The Ba<sub>K</sub><sup>0</sup> defect in BaCuK<sub>2</sub>N<sub>6</sub>O<sub>12</sub> (Fmmm) (simulation box of 44 atoms) was studied in PBEsol+DMFT, where its largest lasting moment of a d shell in the paramagnet equals 0.173 μB and its largest instantaneous moment of a d shell equals 0.440 μB.

Within PBEsol+DMFT, α-iron disilicide is found to have a largest lasting moment of a d shell in the paramagnet of 0.173 μB, a largest instantaneous moment of a d shell of 1.572 μB and a mass enhancement of the quasiparticles of 1.334.

Within PBEsol+DMFT, AlCr(1 1 0) (Imma) (8.6 Å thick film) is found to have a largest lasting moment of a d shell in the paramagnet of 2.953 μB and a largest instantaneous moment of a d shell of 3.362 μB.

Within PBEsol+DMFT, Ag<sub>6</sub>Pd<sub>2</sub>Ru (Immm) is found to have a largest lasting moment of a d shell in the paramagnet of 1.373 μB, a largest instantaneous moment of a d shell of 1.893 μB and a mass enhancement of the quasiparticles of 2.243.